BAl<sub>2</sub>P<sub>3</sub> in Immm, #71 by PET-OMAD-S (machine-learned potential) → cell volume per atom 13.8 Å^3/atom